{"formula": "Ge5Si2C", "sg": "Cmm2, no. 35", "case": "nitrogen atom occupying a carbon lattice site (NC), sublattice concentration 1/4", "xc": "DFT-PBEsol", "N(E) within ~0.4 eV of EF [states/eV per atom]": 0.169}
{"formula": "hexagonal ditungsten trinitride", "case": "arsenic atom occupying a nitrogen lattice site (AsN) (3-fold site), sublattice concentration 1/24", "xc": "DFT-HSE06", "remark": "doubtful: it includes the strain energy of another functional's geometry", "substitution energy E_sub [eV]": -0.81}
{"formula": "Sc5HfN4", "sg": "C2/m, no. 12", "case": "(100) surface, 20.2 Å thick film", "xc": "SG4", "N(E) within ~0.2 eV of EF [states/eV per atom]": 0.451}
{"formula": "MnPdO4", "sg": "P-1, no. 2", "case": "tungsten atom occupying a manganese lattice site (WMn), sublattice concentration 1/6", "xc": "DFT-r2SCAN", "lattice parameter a [Å]": 4.578, "b [Å]": 5.340, "lattice parameter c [Å]": 5.350, "mean distance between the dopant and its 6 nearest neighbours [Å]": 1.914, "change in average atomic volume [%]": 3.265}
{"formula": "La2CuZn4Ga3", "sg": "C222, no. 21", "case": "indium atom occupying a zinc lattice site (InZn) (site 3 of 3), sublattice concentration 1/12", "xc": "DFT-r2SCAN", "N(E) within ~0.4 eV of EF [states/eV per atom]": 0.399}
{"formula": "Y2Ni2Sn", "case": "(010) film, thickness ~11 Å, Pd replacing the outermost Ni atoms", "xc": "AM05", "workfunction [eV]": 3.47}
{"formula": "Mg4RhNi", "sg": "P4/mmm, no. 123", "case": "(110) surface, 6.6 Å thick film", "xc": "DFT-HSE06", "calculated E_gap [eV]": 0.00}
{"formula": "wurtz-stannite MgCu₂SiSe₄", "case": "copper-site boron, 1 out of 8", "xc": "DFT-PBEsol", "calculated width of the largest electronic gap close to EF [eV]": 1.032, "calculated HOMO-LUMO gap [eV]": 1.032}
{"formula": "InAlPAs", "sg": "Pmn2_1, no. 31", "xc": "DFT-r2SCAN", "lattice parameter a [Å]": 4.094, "b [Å]": 8.168, "lattice parameter c [Å]": 5.787}
{"formula": "Al4PAsSb2", "sg": "P3m1, no. 156", "case": "neutral aluminum vacancy (VAl) (next to 3 P and 1 Sb), 32-atom simulation cell", "xc": "DFT (LDA)", "remark": "doubtful", "total magnetic moment per cell [μ_B]": 0.219, "maximum site-projected spin moment [μ_B]": 0.015}
{"formula": "LaAuO", "sg": "P4/nmm, no. 129", "case": "(101) surface, 3.5 Å thick film", "xc": "MS-PBEl", "calculated E_gap [eV]": 1.55}
{"formula": "BaCaHgBi2", "sg": "Cmc21", "case": "(010) surface, 9.3 Å film", "xc": "DFT-r2SCAN", "γ_surf [J/m^2]": 0.49}
{"formula": "Pt7Ni4", "sg": "P-1, no. 2", "xc": "BEEF-vdW", "magnetic moment per atom [μ_B/atom]": 0.47}
{"formula": "Al5PAsSb3", "sg": "R3m, no. 160", "case": "(11-20) surface, 8.4 Å thick film", "xc": "DFT (LDA)", "calculated E_gap [eV]": 0.89}
{"formula": "InCu5Ga2", "sg": "I4/mmm, no. 139", "xc": "DFT-HSE06", "N(E) within ~0.4 eV of EF [states/eV per atom]": 0.185}
{"formula": "BaSrAg2Zn2", "sg": "P-3m1, no. 164", "case": "(11-20) surface, 6.9 Å thick film", "xc": "DFT-PBEsol", "workfunction [eV]": 3.05}
{"formula": "Tl3TaS3Se", "sg": "R3m, no. 160", "xc": "DFT-r2SCAN", "lattice parameter a [Å]": 10.83, "lattice parameter c [Å]": 7.027}
{"formula": "SrRhGa6", "sg": "P4/mmm, no. 123", "case": "neutral gallium vacancy (VGa) (9-fold site), pure-element reservoirs, 32-atom supercell", "xc": "DFT-r2SCAN", "ΔEf [eV]": 1.68}
{"formula": "YRu2GeSi", "case": "(100) film, thickness ~8 Å, Fe replacing the outermost Ru atoms", "xc": "DFT-r2SCAN", "remark": "doubtful", "workfunction [eV]": 4.25}
{"formula": "InGa2P3", "sg": "P2", "case": "neutral Ga-on-P antisite (next to 2 Ga and 2 In), 24-atom cell", "xc": "DFT-r2SCAN", "calculated width of the largest electronic gap close to EF [eV]": 0.463, "calculated HOMO-LUMO gap [eV]": 0.000}
{"formula": "Pb4SSe3", "sg": "P2_1/m, no. 11", "case": "neutral selenium vacancy (VSe) (site 3 of 3), pure-element reservoirs, 32-atom supercell", "xc": "DFT-HSE06", "ΔEf [eV]": 2.33}
{"formula": "Mn4ZnGaC2", "sg": "P-6m2", "case": "(11-20) surface, 4.3 Å film", "xc": "BEEF-vdW", "workfunction [eV]": 4.48}
{"formula": "HfCoSi", "sg": "I4/mmm", "case": "(100) surface, 3.7 Å film", "xc": "DFT-HSE06", "workfunction [eV]": 4.42}
{"formula": "Fe2HfSi2", "sg": "Pbcm, no. 57", "case": "(010) surface, 13.9 Å thick film", "xc": "DFT-PBEsol", "remark": "doubtful", "mean nearest-neighbour (NN) spacing [Å]": 2.353, "slab thickness d between the centres of the outermost atoms [Å]": 13.30, "shortest interatomic distance d_min [Å]": 2.208}
{"formula": "Zr3Ta2AlC2", "sg": "P3m1, no. 156", "case": "(11-20) surface, 7.9 Å thick film", "xc": "HISS", "remark": "doubtful: it includes the strain energy of another functional's geometry", "γ_surf [J/m^2]": 2.50}
{"formula": "Ta2Pt9Ag", "sg": "P4/mmm", "case": "neutral Pt vacancy (site 4 of 4), 24-atom cell, from the pure elements", "xc": "DFT-r2SCAN", "ΔEf [eV]": 1.64}
{"formula": "Mg2La3In", "sg": "P4/mmm, no. 123", "case": "(110) surface, 5.5 Å thick film", "xc": "MS1", "N(E) within ~0.2 eV of EF [states/eV per atom]": 1.189}
{"formula": "Y6GaAs2Se3", "sg": "C2/m, no. 12", "case": "neutral arsenic-on-selenium antisite defect (AsSe) (site 1 of 2), 36-atom simulation cell", "xc": "DFT (LDA)", "N(E) within ~0.4 eV of EF [states/eV per atom]": 0.310}
{"formula": "In2Al5As6Sb", "sg": "Cm, no. 8", "case": "neutral arsenic-on-indium antisite defect (AsIn) (next to 1 As and 3 Sb), 42-atom simulation cell", "xc": "B1WC", "calculated width of the largest electronic gap close to EF [eV]": 1.124, "calculated HOMO-LUMO gap [eV]": 1.124}
{"formula": "MgZn3Se2Te2", "sg": "P3m1, no. 156", "case": "antimony atom occupying a zinc lattice site (SbZn) (next to 1 Se and 3 Te), sublattice concentration 1/12", "xc": "DFT-HSE06", "calculated HOMO-LUMO gap [eV]": 0.000}
{"formula": "BaMg3La2", "sg": "P4/mmm, no. 123", "xc": "DFT-r2SCAN", "lattice parameter a [Å]": 4.072, "lattice parameter c [Å]": 12.54}
{"formula": "Ca2NBr", "sg": "R-3m", "case": "(11-20) surface, 5.5 Å film", "xc": "HSE06@PBE", "calculated E_gap [eV]": 1.42}